Crystal  Space group  Case  Theory  Remark  Mean outward shift of the defect site's first shell of neighbours [Å]  Largest shift of a host atom [Å]
GeSi2  C2/m  V_Si^× defect (site 4 of 4), supercell of 36 atoms  DFT-PBE  -  -0.155  0.284
Al3Ga2AsSb4  Cm  V_Ga^× defect (next to 4 Sb), supercell of 30 atoms  DFT-PBEsol  -  -0.388  0.455
NiLuP  F-43m  V_P^× defect, supercell of 24 atoms  DFT-PBEsol  -  0.127  0.127
Al12MoWTa2  Pmmm  V_Al^× defect (site 2 of 6), supercell of 32 atoms  DFT-PBEsol  -  -0.044  0.086
InGa2SbAs2  P3m1  neutral Sb vacancy, 24-atom cell  DFT (LDA)  -  -0.191  0.363
SnZnCdO4  Imma  V_O^× defect (next to 2 Cd, 1 Sn and 1 Zn), supercell of 28 atoms  DFT-PBEsol  -  0.012  0.423
GeSiC  P3m1  Si_C^× defect (next to 1 Ge and 3 Si), supercell of 24 atoms  DFT-PBEsol  -  0.243  0.265
AlSb  Cmcm  V_Al^× defect, supercell of 32 atoms  DFT-PBEsol  -  -0.019  0.140
NbSiC2  P63mc  Si_C^× defect (next to 1 Nb and 3 Si), supercell of 32 atoms  DFT (LDA)  -  0.301  0.653
SnZn2SiO6  R3  V_Sn^× defect, supercell of 40 atoms  DFT-PBE  -  -0.033  2.713
GaRhLi2  F-43m  V_Ga^× defect, supercell of 32 atoms  DFT-PBEsol  -  -0.141  0.411
ScHo3N4  Pm-3m  V_N^× defect (next to 6 Ho), supercell of 32 atoms  DFT-PBEsol  not the ground state; doubtful: the run may have ended in a false, metastable or unconverged electronic or spin state  0.057  0.057